DFT results

Task: estimate the PBEsol+D3 result for Ga2AlAs3 (Cc, no. 9).
Answer: average volume per atom 22.6 Å³/atom

Q: What does HSE06@PBE give for the calcium nitride chloride(11-20) surface (R-3m, no. 166) (slab thickness = 9.0 Å)?
A: The calculated band gap Eg is 2.00 eV.

Task: estimate the PBEsol result for the rocksalt yttrium monosulfide(001) surface (Fm-3m, no. 225) (slab thickness = 5.5 Å).
Answer: surface energy per unit area 0.64 J/m2

Task: estimate the PBE result for a neutral Al antisite on the vanadium site in V2AlO4 (I41/amd, no. 141) (28 atoms per supercell).
Answer: mean outward displacement of first-shell atoms from the defect site -0.119 Å and largest displacement magnitude among host-lattice atoms 0.143 Å

Task: estimate the PBE result for the (11-20) surface of Ga4P2AsSb (R3m) (8.1 Å film).
Answer: valence band maximum below the vacuum level 4.97 eV

Task: estimate the WC result for the Mo3Sn(0001) surface (P63/mmc, no. 194) (slab thickness = 9.3 Å).
Answer: near-Fermi-level density of states (DOS, window half-width ≈ 0.2 eV) 0.470 states/eV per atom

Q: What does r2SCAN give for Ge6Si (Cm, no. 8)?
A: The calculated largest eigenvalue gap in the neighborhood of the Fermi level is 0.574 eV and the calculated occupied-unoccupied gap is 0.574 eV.

Q: What does vdW-DF-C09 give for the (11-20) surface of nickeline (NiAs) (P63/mmc) (3.6 Å film)?
A: The surface energy per unit area is 1.07 J/m2.

Q: What does PBEsol give for Pb3Sn2SeSTe3 (C2, no. 5)?
A: The formation energy from the elements is -0.38 eV per atom.

Q: What does PBE+D3(BJ) give for a neutral S antisite on the Mo site in TaMoS2Se2 (P3m1, no. 156) (-1.5% biaxial strain in the (0001) plane, 24-atom supercell) (remark: doubtful)?
A: The near-Fermi-level density of states (DOS, window half-width ≈ 0.4 eV) is 0.547 states/eV per atom.

Task: estimate the revPBE result for the palladium(111) surface (slab thickness = 13.7 Å).
Answer: calculated band gap Eg 0.00 eV
Experiment gives bulk Pd (Fm-3m) a band gap of 0 eV (a metal, no gap).

Q: What does PBE give for the Hf3Ge2(100) surface (P4/mbm, no. 127) (slab thickness = 7.2 Å)?
A: The ⟨dNN⟩ is 2.720 Å, the slab thickness between the outermost nuclei is 5.700 Å and the minimum nearest-neighbour distance is 2.648 Å.

Q: What does PBEsol give for a neutral Ti monovacancy (site 1 of 2) in HfTi2VO8 (Pm, no. 6) (24 atoms per supercell) (remark: doubtful: the moment doesn't fit the electron count, so bands are partly filled on this k-mesh)?
A: The M_tot per cell is 1.523 μ_B and the maximum site-projected spin moment is 0.481 μ_B.

Q: What does RPBE+SOC give for a (11-20)-cut slab of metallic rhodium (around 8 Å in thickness)?
A: The near-Fermi-level density of states (DOS, window half-width ≈ 0.2 eV) is 1.634 states/eV per atom.

Q: What does HSE06@PBE give for ZnSiN2 (P3m1)?
A: The calculated largest eigenvalue gap in the neighborhood of the Fermi level is 2.076 eV and the calculated occupied-unoccupied gap is 2.076 eV.

Task: estimate the PET-MAD-S 1.6 (machine-learned potential) result for the (100) surface of TiTaGe2Si2 (C2) (6.4 Å film).
Answer: surface energy per unit area 1.84 J/m2

Q: What does vdW-DF-cx give for the ZrTiCS(11-20) surface (R3m, no. 160) (slab thickness = 6.7 Å)?
A: The near-Fermi-level density of states (DOS, window half-width ≈ 0.2 eV) is 0.569 states/eV per atom.

Task: estimate the PBE+D3(BJ) result for Ba on a lattice site in bcc rubidium (1/32 substitution) (remark: doubtful: it includes the strain energy of another functional's geometry).
Answer: substitution energy 0.57 eV

Task: estimate the PBE result for a (100)-cut slab of YScN2 (t_film ≈ 8 Å, surface ∥ parent {110}_cubic, outermost Y → Ga).
Answer: EA 4.47 eV

Task: estimate the RPBE result for the face-centered cubic ruthenium metal(111) surface (slab thickness = 4.3 Å).
Answer: work function φ 4.87 eV
Experiment gives Ru (hexagonal close packed, P63/mmc) a work function of 4.71 eV.

Task: estimate the HSE06 result for the ordered Sc0.5In0.5N(110) surface (P4/mmm, no. 123) (slab thickness = 4.6 Å).
Answer: calculated band gap Eg 0.64 eV

Q: What does PBE give for Nb at the Mo position in ordered W0.5Mo0.5O3 (P4/nmm, no. 129) (1/4 substitution)?
A: The substitution energy is -0.83 eV.

Q: What does PBEsol give for the PtCuAl2(001) surface (P21, no. 4) (slab thickness = 14.5 Å)?
A: The calculated band gap Eg is 0.00 eV.

Task: estimate the r2SCAN result for silver(I) iodide (F-43m, no. 216).
Answer: a-axis lattice constant 6.577 Å
When AgI (F-43m) is measured, a = 6.496 Å (miersite, sphalerite type, 298 K, X-ray diffraction).